{"formula": "Fe2Zr3Si4(010)", "sg": "C2/m", "case": "film 5.8 angstroms in thickness", "xc": "DFT (LDA)", "N(E) within ~0.2 eV of EF [states/eV per atom]": 0.827, "spin polarization ratio near the Fermi energy [%]": -24.55, "maximum spin magnetic moment on a single atom [μB]": 2.208}